Calculated properties

Within DFT-PBE, tetragonal Co6 La2 Mg1 in I4_1/amd, #141 is found to have a largest atomic moment of 1.28 μB, a magnetisation of 0.49 T, a size of the spin polarisation at Fermi level of 75 % and a lead of parallel spins over the best other order of 51 meV per magnetic atom. Within r²SCAN+U, CaDyV2O6 in P1 (remark: 4f moments left out) is found to have a largest atomic moment of 1.40 μB, a magnetisation of 0.32 T and a lead of parallel spins over the best other order of 3 meV per magnetic atom. hexagonal As1 La3 Sb3 Sr2 in P6_3/mcm, #193 was studied in DFT (r2SCAN), where its largest atomic moment equals 0.07 μB, its magnetisation equals 0.03 T, its size of the spin polarisation at Fermi level equals 62 % and its lead of parallel spins over the best other order equals 4 meV per magnetic atom. CaNi3CoO8 in C2/m was studied in r²SCAN+U, where its largest atomic moment equals 0.93 μB, its magnetisation equals 0.08 T and its lead of parallel spins over the best other order equals 140 meV per magnetic atom.